Cs2K2HgSb2 [R-3m] | DFT (r2SCAN) | lowest Γ-point phonon frequency excluding acoustic modes (imaginary reported as negative): 19.57 cm^-1
MnCo4MgAl2 [Pmmm] | DFT-PBEsol | lowest Γ-point phonon frequency excluding acoustic modes (imaginary reported as negative): 115.5 cm^-1
Sr3FeBi2O9 [P-3m1] | SevenNet-0 (machine-learned potential) | lowest Γ-point phonon frequency excluding acoustic modes (imaginary reported as negative): -154.0 cm^-1
MgIn2 [I4/mmm], +4.5% uniaxial deformation along [110], cell otherwise fixed | DFT-PBEsol | lowest Γ-point phonon frequency excluding acoustic modes (imaginary reported as negative): 48.07 cm^-1
Co3AuSn6 [R-3m] | DFT-PBEsol | lowest Γ-point phonon frequency excluding acoustic modes (imaginary reported as negative): 60.51 cm^-1
Rh3Zn2Bi [P-3m1] | PET-OMAD-S (machine-learned potential) | lowest Γ-point phonon frequency excluding acoustic modes (imaginary reported as negative): 102.3 cm^-1
CClN [Pmmn], at 3 GPa | PBEsol+D3(BJ) | lowest Γ-point phonon frequency excluding acoustic modes (imaginary reported as negative): 99.18 cm^-1
TaZnAl2 [I4/mmm] | hybrid DFT (HSE06) | lowest Γ-point phonon frequency excluding acoustic modes (imaginary reported as negative): 98.45 cm^-1
Ti3MoPb2 [Cmmm] | hybrid DFT (HSE06) | lowest Γ-point phonon frequency excluding acoustic modes (imaginary reported as negative): 86.20 cm^-1
SnCd2S2Se [I4mm] | MACE-MPA-0 (machine-learned potential) | lowest Γ-point phonon frequency excluding acoustic modes (imaginary reported as negative): 33.99 cm^-1
Pb2TaNbO7 [Amm2] | SevenNet-l3i5 (machine-learned potential) | lowest Γ-point phonon frequency excluding acoustic modes (imaginary reported as negative): -118.4 cm^-1
Cu4Si [I4/m] | HSE12 | lowest Γ-point phonon frequency excluding acoustic modes (imaginary reported as negative): 119.3 cm^-1